crystal	system	method	remark	polymorph energy of the bulk from which the slab was cut, measured from the monoclinic (P21/c) bulk [meV per cation]
slab model of the orthorhombic Pca21 Hf0.5Zr0.5O2 (111) surface (free-standing, 2 cation layers)	polar axis c, Hf and Zr in alternate planes, in-plane lattice relaxed, with areas as cut, bare, faces named by its polarization as cut	HSE06 on r2SCAN+rVV10 geometries	not checked against measurements	66.5
slab model of the orthorhombic Pca21 ZrO2 (111) surface (free-standing, 5 cation layers)	polar axis c, with 2 H2O taken up on each face per 46 Å² cell	LDA on r2SCAN+rVV10 geometries	not checked against measurements	40.1
unsupported (100) nanosheet comprising 8 cationic layers of t-HfO2 (P42/nmc)	indexed on a 3.6 × 3.6 × 5.2 Å cell, with 3 HF taken up on each face per 37 Å² cell	LDA on r2SCAN+rVV10 geometries	not checked against measurements	114.6